Computed values

Within HSE, a substitutional As dopant neighboring the vacancy in Si-I (N↑ − N↓ equivalent to 0 μB at q = +1 and 1 μB at q = 0) (remark: such values missed their lab check) is found to have an emission width at 0 K (electron capture at charge +1) of 0.13 eV.
Within RPBE//rev-vdW-DF2, CH3C adsorbed on CoAl(110) exposing both Al and Co atoms (remark: the same calculation in rev-vdW-DF2 missed its lab check) is found to have a formation energy (against CH4(g) and H2(g)) of 1.81 eV.
Within ωB97M-V/SMD//B3LYP-D4 with 12 explicit outer waters, the displacement of H2O from [In(NH3)4(H2O)2]³⁺ by NH3 to form [In(NH3)5(H2O)]³⁺ in aqueous solution (remark: this method missed its lab check; the method's mean absolute error on like measurements is 1.8 log units) is found to have a log10 of the binding constant at 25 °C of 2.6 and a standard Gibbs energy of reaction at 25 °C of -14.9 kJ/mol.
a 4-layer stack of InSe in AbbA BccB CaaC AbbA stacking (sites lettered from the bottom, anions in capitals) was studied in optB86b-vdW (remark: not checked against measurements), where its calculated band gap equals 0.67 eV.
Within GGA-PBEsol, the Σ59 (7-13)[11-2] symmetric tilt grain boundary in fcc Ag (remark: not checked against measurements) is found to have a work of separation of 1.75 J/m².
Within r²SCAN+rVV10, single Mo atom on S-deficient freestanding monolayer 1T-TiS2, with a closest pair of S atoms removed from the top and bottom surfaces (remark: not checked against measurements; the empty opening is metastable; assumes that the spin changes freely; a lower state that displaces an atom of the sheet isn't counted) is found to have a barrier to pass through the sheet from its deepest site of 1.39 eV.
O-site N in amorphous In-Zn mixed oxide ([In]:[Zn] = 1:1) (charge 0, with N bonded to In at 2.10 Å, In at 2.16 Å, In at 2.19 Å, In at 2.40 Å) was studied in r²SCAN (remark: a learned potential made the glass), where its Bader charge of that N equals -1.19 e.
Within CCSD(T)//ωB97X-D3(BJ), the gas-phase dissociative electron attachment e⁻ + FeH(CO)2 → Fe(CO)2 + H⁻ (remark: not checked against measurements; a ground state's spin is unsure; spin-contaminated) is found to have a thermochemical threshold energy at 0 K of 1.50 eV.